| Crystal | Case | Theory | Remark | Result |
|---|---|---|---|---|
| reaction MoCp2Cl2* → MoCpCl2* + (Cp)* on Mo(110) precovered with 3.4 C2H5 per nm² | surface cell area 1.75 nm² | RPBE//rev-vdW-DF2 | the clean surface's value is doubtful; the clean surface was searched harder than the layer; only an estimate, as no saddle converged | change in apparent activation energy relative to the clean surface, both measured from the gas phase 1.40 eV |
| the gas-phase addition WO2Cl2 + H2S → WO(OH)(SH)Cl2 | - | ωB97M-V//ωB97X-D3(BJ) | not checked against measurements | ΔH_rxn at 298 K -12.1 kJ/mol; reaction Gibbs energy ΔrG at 100 °C and 1 bar 43.4 kJ/mol; reaction Gibbs energy ΔrG at 200 °C and 1 bar 58.2 kJ/mol; reaction Gibbs energy ΔrG at 300 °C and 1 bar 72.7 kJ/mol; reaction Gibbs energy ΔrG at 400 °C and 1 bar 87.0 kJ/mol |
| single hafnium atom on the (10-10) face of ruthenium | - | transition-state theory on PBEsol | the same calculation in r2SCAN+rVV10 missed its lab check on barriers; the search for paths was incomplete | single-path hopping rate in the second most favourable direction at 25 °C 1.4e-10 s⁻¹; single-path hopping rate in the second most favourable direction at 100 °C 3.5e-06 s⁻¹; single-path hopping rate in the second most favourable direction at 250 °C 0.36 s⁻¹; single-path hopping rate in the second most favourable direction at 400 °C 220 s⁻¹ |
| unmodified aluminum (111) | ordered monolayer of the phosphonic acid C8H19O3P (R-PO(OH)2 → RPO3* + H2, R = octyl), 3.63 molecules per square nanometre, with 1 in the computational cell | rev-vdW-DF2 | not checked against measurements; a thicker slab binds a little more weakly | ΔE_rxn per molecule (vs uncoated surface + gas, negative if favourable) -3.77 eV; grafting energy per unit area from the vapour onto the ungrafted surface (negative = favourable) -13.7 eV/nm² |